{"formula": "CeCrGe3", "sg": "P63/mmc", "xc": "DFT (r2SCAN)", "maximum local magnetic moment [μ_B]": 2.73, "magnetic polarization J [T]": 0.00, "magnitude of the spin polarization at the Fermi level [%]": 0.00, "energy gain of the FM state over the most stable alternative spin configuration [meV per magnetic atom]": -28}